| formula | space group | case | theory | remark | result |
|---|---|---|---|---|---|
| B<sub>2</sub>Nb | P6/mmm | Si<sub>Nb</sub> | r²SCAN | - | Bader charge of Si 1.00 e; magnetic moment of Si 0 μB; relaxation volume 0.5 Å³; shortest Si-B distance 2.22 Å; shortest Si-Nb distance 2.80 Å |
| calcium- and zirconium-codoped wurtzite AlN, with 16.7% and 16.7% of cation sites occupied, respectively | - | (0001) film at +1% biaxial strain, one quasi-random Al32Ca8Zr8N48 cell, lowest unconstrained path found for polarization reversal in 48 formula units | LDA | not checked against measurements | switching barrier 39.2 meV per formula unit |
| amorphous In-Ga-Zn oxide (In:Ga:Zn = 1:3:6) | - | O atom (bonded to 1 In and 2 Zn; 2.92 Å from the defect) at interstitial H (charge -1; as H on metal; nearest metals Zn at 1.6 Å, Zn at 1.7 Å, Zn at 2.9 Å, Zn at 3.1 Å and Zn at 3.2 Å) | HSE06 on r2SCAN geometries | such values missed their lab check; a learned potential made the glass; usually not the lowest form at this charge; includes a lasting rearrangement of the glass | quadrupole coupling C_Q of ¹⁷O 4.64 MHz |
| amorphous In-Ga-Zn-O (In:Ga:Zn = 2:1:3) | - | O atom (bonded to 4 Zn; 3.54 Å from the defect) at an O vacancy holding two H (charge +2; as one H on metal and a hydroxyl; the missing O was bonded to 3 In and 1 Zn; nearest metals In at 2.1 Å, In at 2.1 Å, Zn at 2.5 Å, In at 2.6 Å and Zn at 3.2 Å) | LAK on r2SCAN geometries | such values missed their lab check; a learned potential made the glass; the sign means little, as η is near 1 | quadrupole coupling C_Q of ¹⁷O 1.58 MHz |